compound, system, functional, Se-S distance [Å]
gaseous SeS, name: selenium monosulfide, ωB97X-D3(BJ), 2.015